DFT results

La2IrAgZn4 in Amm2 by r2SCAN → states at the Fermi level per eV per atom of its element (La 5d) 0.82, states at the Fermi level per eV per atom of its element (La 4f) 0.12, states at the Fermi level per eV per atom of its element (Ir 5d) 0.41, states at the Fermi level per eV per atom of its element (Ag 4d) 0.037, states at the Fermi level per eV per atom of its element (Zn 3d) 0.009